Calculated properties

Calculations on Nb6C5(110) (C2/m) on Ta3N5(001) (Cmcm) with r2SCAN+rVV10 with HSE06 band edges (remark: this method failed a lab check: a barrier's change between two metals on one substrate) yield an n-type SBH of 0.19 eV and a p-type SBH of 2.05 eV. With r2SCAN+rVV10 with HSE06 band edges, we obtain for α-In2Se3 monolayer (tetrahedral In down) supported on Mo(110) (remark: the sheet didn't stay whole; this method failed a lab check: a barrier's change between two contacts, against spectra) an n-type SBH of 0.662 eV and a p-type SBH of 0.876 eV.